amorphous InGaZnO4 with a low mass density of 5.53 g cm⁻³, O atom (bonded to 2 In and 2 Zn at 1.98 to 2.19 Å), defect-free, quenched sample 1 by r2SCAN with semicore states (remark: such values missed their lab check; a learned potential made the glass) => ¹⁷O C_Q -3.97 MHz